Simulation summary

When the lead tin zinc selenide Pb5SnZnSe7 (R3m) (at 3 GPa) is calculated with r²SCAN, the change in volume is -5.911 %. We ran r²SCAN on Si5CSn4 (R3m) (at 1.5 GPa) and found that its change in volume is -1.913 %. We ran rVV10 on C40H60N2O6 (P-1) (at 4 GPa) and found that its change in volume is -14.53 %. When the titanium ruthenium molybdenum nitride TiRu2MoN4 (P-3m1) (at 12 GPa) is calculated with r²SCAN, the change in volume is -3.678 %. We ran HSE on the lithium calcium silver chloride LiCa2AgCl6 (R3) (at 2 GPa) and found that its change in volume is -5.660 %. When infinite-layer SrCuO2 (P4/mmm) (at 2 GPa) is calculated with r²SCAN, the change in volume is -1.621 %. We ran r²SCAN on MgCuSTe (P4/mmm) (at 3 GPa) and found that its change in volume is -3.915 %. We ran GGA-PBEsol on Mn8Co10NiPd intermetallic (I4/mmm) (at 5 GPa) and found that its change in volume is -2.235 %.